DFT results

Calculations on VTlH (#129) with r2SCAN yield an average volume per atom of 15.4 Å3/atom.
With r2SCAN, we obtain for Ta3VNi8Ga4 (Pm-3m) an average volume per atom of 12.7 Å3/atom.
Calculations on Lu6CdSnO12 (P1) with HSE06 yield an average volume per atom of 13.9 Å3/atom.
With r2SCAN, we obtain for GdZrO4 (P-1) an average volume per atom of 13.8 Å3/atom.
Calculations on HfInBiSe (#35) with r²SCAN+rVV10 yield an average volume per atom of 24.8 Å3/atom.
With r2SCAN, we obtain for BeHgGe2As4 (#121) an average volume per atom of 22.3 Å3/atom.
With r2SCAN, we obtain for HfMoMn4Al2 (#123) an average volume per atom of 15.1 Å3/atom.
With r²SCAN+rVV10, we obtain for Hf2Si3Bi2 (Pmmn) (no spin) an average volume per atom of 21.7 Å3/atom.